First-principles data

Compound, Symmetry, Case, Theory, Remark, Ionization energy [eV]
(010) As3GaIn4Sb2 surface, Cm, 6.6 Å thick film, SOGGA, -, 4.7
(110) GaNiO3 surface, R-3, 8.0 Å thick film, HSE06, -, 8.6
AgCd2AlO4, I-42m, "(100) surface, 7.6 Å film", HSE12s, doubtful: this k-mesh is coarse for a metal, 7.7
S6Sn2Te, P-31m, "freestanding sheet, 4-layer-thick film", rev-vdW-DF2, -, 6.1
HfS3SeZr, C2/m, "freestanding sheet, 1 monolayer", r²SCAN+D3(BJ), -, 6.4
(010) AlGaInP3 surface, Cc, 5.9 Å thick film, HSE06, -, 5.8
Hf2Se7Te3Zr3, Cm, "freestanding sheet, 1 monolayer", r2SCAN, -, 5.2
Hf3SSe2Te3, R3, "freestanding sheet, 2-layer-thick film", HSE06+D3(BJ), -, 5.0
S2SnZn, -, "point defect Cu(Zn) in a sheet, 1 of 8 replaced", HSE06, doubtful, 6.3
(010) MgSSe3Zn3 surface, Cm, 10.0 Å thick film, r2SCAN, -, 6.2
Hf2S3Se, P21/m, "freestanding sheet, 2-layer-thick film", HSE06+D3, -, 6.6
(100) O4PtSn surface, Cmmm, 6.5 Å thick film, BEEF-vdW, -, 6.9